{"formula": "amorphous SiO2 with 4.1 OH/nm²", "case": "reaction C5H13O2Si* + H2 → C5H14O2Si + H* at a full inhibitor layer of trimethoxy(propyl)silane (bound by Si(nPr)(OMe)3 + H* → SiC5H13O2* + CH4O; 2.8 per nm²), 10 Pa gas pressure, 1.45 nm² cell", "xc": "transition-state theory on optB88-vdW//r2SCAN+rVV10", "remark": "r2SCAN+rVV10 missed its lab check on layers' densities and losses; one patch of a glass that a learned potential made; the loss may only thin the layer; the slab has a lower form", "log10 of the net rate per site in s⁻¹ at 150 °C, ignoring competing reactions": -29.2, "log10 of the net rate per site in s⁻¹ at 250 °C, ignoring competing reactions": -23.2, "log10 of the net rate per site in s⁻¹ at 350 °C, ignoring competing reactions": -19.2, "log10 of the net rate per site in s⁻¹ at 450 °C, ignoring competing reactions": -16.3}
{"formula": "amorphous HfO2 with 6.7 OH/nm²", "case": "reaction C3H7Cl2Si* + H* → C3H8 + Cl2Si* at a full inhibitor layer of trichloro(propyl)silane (bound by Si(nPr)Cl3 + H* → SiC3H7Cl2* + HCl; 2.5 per nm²), 1.19 nm² periodic slab model", "xc": "transition-state theory on ωB97M-V//r2SCAN+rVV10", "remark": "r2SCAN+rVV10 missed its lab check on layers' densities and losses; a lower path may exist; one patch of a glass that a learned potential made; the loss may only thin the layer; with estimated vibrations", "log10 of the net rate per site in s⁻¹ at 150 °C, ignoring competing reactions": -16.4, "log10 of the net rate per site in s⁻¹ at 250 °C, ignoring competing reactions": -10.9, "log10 of the net rate per site in s⁻¹ at 350 °C, ignoring competing reactions": -7.1, "log10 of the net rate per site in s⁻¹ at 450 °C, ignoring competing reactions": -4.4}